First-principles data

crystal & symmetry & system & functional & remark & result \\
\hline
Ag2BiO3 & Pc & Hg substituting for Ag (site 1 of 4), 1 in 8 & DFT-PBEsol & doubtful & average nearest-neighbor distance at the 2-coordinate dopant site 2.038 angstrom \\
double perovskite Ba$_2$ScNbO$_6$ & Fm$\bar{3}$m & $\mathrm{Cl_{O}}$ center, dopant: Cl, 8.33% & DFT-PBEsol & - & average nearest-neighbor distance at the 2-coordinate dopant site 2.388 angstrom; ΔV/V (per-atom volumes) 5.668 % \\
Sc2H3F3 & R32 & O substituting for F, 1 in 12 & DFT-PBE & - & average nearest-neighbor distance at the 2-coordinate dopant site 1.873 angstrom; ΔV/V (per-atom volumes) -6.130 % \\
Ta$_2$O$_5$ & C2/m & $\mathrm{P_{O}}$ center (site 1 of 3), dopant: P, 20% & DFT-PBEsol & - & average nearest-neighbor distance at the 2-coordinate dopant site 2.447 angstrom \\
Sr$_2$MgReO$_6$ & Fm$\bar{3}$m & $\mathrm{S_{O}}$ center, 1/24 substitution & DFT-PBE & - & average nearest-neighbor distance at the 2-coordinate dopant site 2.275 angstrom; ΔV/V (per-atom volumes) 3.941 % \\
TaPbS$_2$ & P6$_3$/mmc & $\mathrm{As_{Pb}}$ center, 1/8 substitution & DFT-PBEsol & doubtful: the cells may differ in a second way, such as a distortion that only some of them made, so their differences needn't come from the stated change & average nearest-neighbor distance at the 2-coordinate dopant site 2.770 angstrom \\
ZnN$_4$H$_8$Br$_2$ & C2/m & $\mathrm{Si_{N}}$ center, 1/8 substitution & DFT-r2SCAN & - & average nearest-neighbor distance at the 2-coordinate dopant site 1.467 angstrom; ΔV/V (per-atom volumes) 13.91 % \\
α-quartz BeF2 & P3121 & S substituting for F, 1 in 18 & DFT-r2SCAN & - & average nearest-neighbor distance at the 2-coordinate dopant site 2.109 angstrom \\